Computed values

PBEsol gives ZrSnGeSiO8 (space group Imm2) a hole effective mass (harmonic mean over directions) of 1.559 m0 and a maximum zone-centre vibrational frequency of the computational cell of 844.1 cm^-1.
r2SCAN gives In4Ga2As5P (space group Cm) a hole effective mass (harmonic mean over directions) of 0.069 m0 and a mixing energy relative to In2GaP3 and In2GaAs3 in the Imm2 structure of 5.495 meV atom⁻¹.
LDA predicts that a freestanding sheet of FeC2N2Te2 (space group C2/m) (layer count 1) has a hole effective mass (harmonic mean over directions) of 1.400 m0.
PBEsol predicts that NaLiTaNbO6 (space group R3) (remark: doubtful) has a hole effective mass (harmonic mean over directions) of 2.250 m0.